With HSE06, we obtain for B2 KF a calculated widest gap near the Fermi level of 8.569 eV and a calculated gap between filled and empty levels of 8.569 eV. Experiment gives KF (rocksalt, Fm-3m) a band gap of 10.9 eV (80 K, direct, Γ15(3/2)-Γ1 interband threshold, optical absorption).
With SOGGA11, we obtain for Cd_Zr in orthorhombic ZrCaO3 in Pnma, #62 (1 in 8) (remark: doubtful: the moment doesn't fit the electron count, so bands are partly filled on this k-mesh) a calculated widest gap near the Fermi level of 3.537 eV and a calculated gap between filled and empty levels of 0.000 eV.
Calculations on Sn_Si in rhombohedral Zr2Ge3SiN8 in R3m, #160 (1 in 4) with HSE06 yield a calculated widest gap near the Fermi level of 2.337 eV and a calculated gap between filled and empty levels of 2.337 eV.
With r²SCAN, we obtain for orthorhombic HfSc2BaO6 in Pmc21, #26 a calculated widest gap near the Fermi level of 4.079 eV and a calculated gap between filled and empty levels of 4.079 eV.